Computed values

At the PBEsol+DMFT level, AuPd3 (#166) shows a maximum dynamically screened moment of a d shell in the paramagnetic state of 0.111 Bohr magnetons, a largest instantaneous d-electron local moment of 0.699 Bohr magnetons and a quasiparticle mass enhancement factor m*/mb of 1.204.